Task: estimate the revTPSS result for an atomically thin sheet of GeSb2STe3 (remark: doubtful).
Answer: valence band maximum below the vacuum level 4.9 eV